DFT results

[r2SCAN+rVV10] AgLaSe₂SrTe (Cmcm, orthorhombic): mean Bader charge (Ag) = 0.02 e, mean Bader charge (Sr) = 1.53 e, mean Bader charge (La) = 1.80 e, mean Bader charge (Te) = -1.00 e, mean Bader charge (Se) = -1.18 e
[r2SCAN+rVV10] C₃H₃N₅O₄ (P2₁/c, monoclinic): mean electron mass = 8.70 electron masses
[DFT (r2SCAN)] Pr₅Si₄ (P4₁2₁2, tetragonal): nearest neighbours (Si–Si) = 2.44 Å, nearest neighbours (Pr–Si) = 3.00 Å
[DFT (r2SCAN)] Nb₁₄TaZn (P4/mmm, tetragonal): unscreened plasma energy of free electrons = 5.71 eV, lowest plasmon = 11.91 eV, plasmonic quality −ε1/ε2 at 633 nm = 0.59, sunlight absorbed by an opaque piece = 30 %, daylight through a 10 nm film = 22 %, width of hyperbolic range = 0.00 eV
[DFT (r2SCAN)] MgPd₅Zn₄ (P4/mmm, tetragonal): resistivity times mean free path along worst axis = 13.4 ×10⁻¹⁶ Ω m²
[DFT (r2SCAN)] Nd₆O₁₂Tc (R3̄, rhombohedral): nearest neighbours (Tc–O) = 1.95 Å, nearest neighbours (Nd–O) = 2.29 Å
[DFT (r2SCAN)] Sc2Cu2Zn3 (C2/m): elastic constant (C44) = 75.8 GPa, elastic constant (C55) = 36.4 GPa, elastic constant (C66) = 44.4 GPa, elastic constant (C15) = -2.4 GPa, elastic constant (C25) = -0.3 GPa, elastic constant (C35) = 12.2 GPa
[r2SCAN shifted to the HSE06 gap] CdNa₂O₄Sn (P2/m, monoclinic): onset of direct absorption at 1 per μm = 3.75 eV, calculated onset above band gap = 0.94 eV, onset of direct absorption at 10 per μm = 4.41 eV, direct absorption at 589 nm = 0.00 per μm, efficiency of an ideal solar cell 0.5 μm thick by direct absorption = 1.3 %